{"compound": "Rb2Ac2SeS3", "space_group": "P3m1", "method": "derived from G0W0 with the Bethe-Salpeter equation (from r2SCAN)", "computed abs(Eg,opt − 3.9 eV) [eV]": 0.13}
{"compound": "anti-K2NiF4-type Sr4P2O", "method": "derived from G0W0 with the Wannier-Mott model (from r2SCAN)", "computed abs(Eg,opt − 3.9 eV) [eV]": 1.54}